{"compound": "Sr2Rh4BiSb3", "space_group": "C222, No. 21", "system": "point defect Sn_Sb (5-fold site), sublattice concentration 1/9", "method": "r2SCAN", "density of states within about 0.4 eV of the Fermi level [states/eV per atom]": 0.636}
{"compound": "SnSTe", "space_group": "R3m", "method": "TM", "density of states within about 0.4 eV of the Fermi level [states/eV per atom]": 0.266}
{"compound": "CaFe2Al3", "space_group": "Cmcm, No. 63", "system": "neutral point defect N_i, 24 atoms per supercell", "method": "WC", "density of states within about 0.4 eV of the Fermi level [states/eV per atom]": 0.611, "spin polarisation near the Fermi level [%]": -22.83, "net spin moment of the cell [μB]": 10.19, "largest spin moment on one atom [μB]": 1.402}
{"compound": "Cr5MnSi2", "space_group": "P-4m2, No. 115", "system": "neutral point defect Si_Cr (site 2 of 2), 32 atoms per supercell", "method": "r2SCAN", "density of states within about 0.4 eV of the Fermi level [states/eV per atom]": 0.728}
{"compound": "pentavanadium octasulfide", "space_group": "C2/m, No. 12", "system": "point defect Ga_S (site 2 of 3), sublattice concentration 1/16", "method": "SOGGA11", "density of states within about 0.4 eV of the Fermi level [states/eV per atom]": 0.903, "spin polarisation near the Fermi level [%]": 20.12, "net spin moment of the cell [μB]": 12.03, "largest spin moment on one atom [μB]": 1.764}
{"compound": "CaZn2Si2", "space_group": "I4/mmm", "method": "r2SCAN+SOC", "density of states within about 0.4 eV of the Fermi level [states/eV per atom]": 0.193}
{"compound": "6R-calcium disilicide", "system": "neutral point defect v_Ca, 24 atoms per supercell", "method": "SCAN+rVV10", "remark": "doubtful", "density of states within about 0.4 eV of the Fermi level [states/eV per atom]": 0.168}
{"compound": "Mo3VS3Se5", "space_group": "P3m1, No. 156", "system": "point defect Fe_Mo (site 1 of 3), sublattice concentration 1/9", "method": "rVV10", "density of states within about 0.4 eV of the Fermi level [states/eV per atom]": 0.360, "spin polarisation near the Fermi level [%]": 3.49, "net spin moment of the cell [μB]": 3.801, "largest spin moment on one atom [μB]": 1.211}
{"compound": "Ti2TaCrN3", "space_group": "C2/m, No. 12", "method": "r2SCAN", "density of states within about 0.4 eV of the Fermi level [states/eV per atom]": 0.455, "spin polarisation near the Fermi level [%]": -0.13, "largest spin moment on one atom [μB]": 2.260, "energy of mixing from Ti2Cr2N3 and Ti2Ta2N3 in the I4/mmm structure [meV/atom]": -40.68}
{"compound": "CaNi2Pd2Ga6", "space_group": "Amm2", "method": "optB88-vdW", "density of states within about 0.4 eV of the Fermi level [states/eV per atom]": 0.376}
{"compound": "WIr", "space_group": "Cmmm, No. 65", "method": "LDA", "density of states within about 0.4 eV of the Fermi level [states/eV per atom]": 0.728}
{"compound": "Ni6In2N", "space_group": "P4/mmm, No. 123", "system": "neutral point defect v_Ni (12-fold site), 36 atoms per supercell", "method": "PBEsol", "density of states within about 0.4 eV of the Fermi level [states/eV per atom]": 0.728}
{"compound": "MgScPdNi", "space_group": "F-43m, No. 216", "system": "neutral point defect Pd_Ni, 32 atoms per supercell", "method": "HSE06", "density of states within about 0.4 eV of the Fermi level [states/eV per atom]": 0.485}
{"compound": "Hf3VC4", "space_group": "Pm-3m", "system": "Mn substituting for Hf, 1 in 12", "method": "HSE06", "density of states within about 0.4 eV of the Fermi level [states/eV per atom]": 0.193, "spin polarisation near the Fermi level [%]": 9.13, "net spin moment of the cell [μB]": 3.211, "largest spin moment on one atom [μB]": 3.129}
{"compound": "RhCoZnGa", "space_group": "F-43m, No. 216", "method": "BEEF-vdW", "density of states within about 0.4 eV of the Fermi level [states/eV per atom]": 0.649}
{"compound": "VCo3Si5", "space_group": "I-4m2", "system": "Ni substituting for Co (next to 8 Si), 1 in 12", "method": "HSE06", "density of states within about 0.4 eV of the Fermi level [states/eV per atom]": 0.240}